Compound  Space group  Method  QP weight at the VBM  Quasiparticle renormalization factor Z at the CBM
Zn2Cu2Ca3As4  P-3m1  GW (G0W0 from HSE06)  0.78  0.80
Ag2GeTe2S  Cmc2_1  GW (G0W0 from HSE06)  0.77  0.78